Within LAK, InSc2Y2N5 (space group No. 8) is found to have a hole mass (harmonic mean over directions) of 0.503 m_e.
Within DFT-PBE, NbNaO3 (space group No. 160) (under biaxial strain of +1.5% in the (0001) plane) (remark: doubtful) is found to have a mean distance to the nearest neighbour of 2.029 Å.
Within DFT-PBEsol, GaIn3Te4 (space group No. 97) ((110) biaxial strain, ε∥ = +3%, ε⊥ = 0) is found to have an energy relative to the unstrained cell of 10.94 meV/atom and a mean in-plane stress, positive in tension of 1.825 GPa.
AuGaSe2 (space group P3m1) was studied in DFT-PBE, where its mean distance to the nearest neighbour equals 2.515 Å, its lattice constant a equals 4.263 Å and its mean distance from the Ga site to its 4 nearest neighbours equals 2.589 Å.
Within DFT-PBEsol, 4H-SiC (space group P63mc) (+0.5% biaxial strain in the (10-10) plane) is found to have a lattice constant c of 10.13 Å, a density of 3.190 g/cm³, a mean distance to the nearest neighbour of 1.887 Å, a shortest distance from Si to its first shell of neighbours of 1.886 Å, a longest distance from Si to its first shell of neighbours of 1.903 Å and a strain normal to the (10-10) plane of -0.169 %. In the lab, unstrained SiC (4H, P63mc) shows a = 3.079, c = 10.073 Å and a density of 3.2 g/cm³.
Co4Fe4CN (space group No. 123) was studied in MACE-MPA-0 (machine-learned potential), where its elastic constant C44 equals 94.09 GPa.
SnGeSi2O8 (space group No. 44) was studied in DFT (LDA), where its mean electron mass equals 0.31 electron masses.
Ti2N2O (space group Cmc21) (-3% biaxial strain in the (100) plane) was studied in rSCAN, where its mean electron mass equals 1.13 electron masses.